Computed values

crystal & case & functional & remark & estimated outward kinetic energy of the ejected F atom after a recoil of 8.576 eV [eV] & estimated outward kinetic energy of the ejected F atom after a recoil of 9.686 eV [eV] \\
\hline
HF-treated Si(110) (starting termination of one H per top Si, uptake of 4.8 HF per nm²) & recoil ejection of F from the surface, primary knock-on atom F in the topmost position, 1 F–Si bond to the slab, directed along the normal toward vacuum, 1.25 nm² cell, 0 K & r2SCAN molecular dynamics & not checked against measurements & 0.67 & 2.12 \\